First-principles data

According to ωB97M-V//r2SCAN+rVV10, the reaction OMe* + SiMe3(NMe2) → NMe2* + SiMe3(OMe) (SiMe3(NMe2) = (dimethylamino)trimethylsilane) on α-cristobalite SiO2(101) with a surface OCH3 density of 4.9 nm⁻² (slab cell with a surface area of 1.63 nm²) (remark: r2SCAN+rVV10 missed its lab check on barriers) has a transition-state level, with the zero of energy at the separated reactants of 1.09 eV.
At the r2SCAN+rVV10 level, the reaction [C6H6N]* + Ru(C6H6)(chd) → [C6H6N]Ru(C6H6)* + chd (Ru(C6H6)(chd) = (benzene)(1,3-cyclohexadiene)ruthenium) at a full inhibitor layer of aniline (bound by aniline → C6H6N* + ½ H2; 1.9 per nm²) on bare Ru(0001) (1.57 nm² cell) (remark: not checked against measurements; from a constrained structure, not a true saddle; the true top may be higher) shows a transition-state level, with the zero of energy at the separated reactants of 0.57 eV and a reaction barrier from the adsorbed state of 1.63 eV.